First-principles data

ωB97X-D3(BJ) predicts that the transition state of the gas-phase silylation InF3 + Si2H6 → In(SiH3)F2 + SiH3F (singlet path) has an In···F separation in the bond undergoing cleavage of 2.10 angstrom, a MBO of the breaking In–F bond of 0.38, a silicon–silicon separation in the breaking bond of 2.44 angstrom, a Si-Si Mayer bond order (breaking bond) of 0.78, an interatomic distance R(In-Si) of the incipient bond of 2.63 angstrom and a MBO of the forming In–Si bond of 0.40.
ωB97X-D3(BJ) gives gaseous InF2I⁻ (doublet, anion of: difluoroiodoindium) an In–F interatomic distance (central atom to ligand) of 2.018 angstrom, a R_In–I of 2.762 angstrom, a F-In-F bond angle of 104 degrees and a ∠F–In–I of 108 degrees.